clean rutile GeO2 (110) surface, ordered monolayer of the sulfonic acid C18H38O3S (R-SO3H → RSO3* + H*, R = octadecyl, H* on a surface anion), coverage 4.2 molecules nm⁻², 3 per surface cell | optB88-vdW on rev-vdW-DF2 geometries (remark: not checked against measurements; sensitive to the slab's thickness; not every molecule is bonded to the surface; protons moved, so the layer isn't quite the equation's product) | reaction energy per molecule (from the uncoated surface and the gas, negative if favourable): -4.00 eV
pristine Re(0001), ordered monolayer of the phosphonic acid C10H6F17O3P (R-PO(OH)2 → RPO3H* + ½ H2, R = 1H,1H,2H,2H-perfluorodecyl), coverage 3.05 molecules nm⁻², 1 per surface cell | BEEF-vdW on rev-vdW-DF2 geometries (remark: not checked against measurements) | reaction energy per molecule (from the uncoated surface and the gas, negative if favourable): -2.41 eV | work function of the uncoated surface: 5.23 eV